First-principles data

r²SCAN run on rhombohedral Hf₂Zr₂C₃O (R-3m) finished: V/N = 12.6 Å³/atom
r²SCAN run on tetragonal LaHf₂Rh₂ (I4/mmm) finished: V/N = 22.3 Å³/atom
r²SCAN run on orthorhombic U₃B₂C₄ (Immm) finished: V/N = 12.2 Å³/atom
r²SCAN run on tetragonal Cs₂Ce(AsO₄)₂ (I4₁/amd) finished: V/N = 18.8 Å³/atom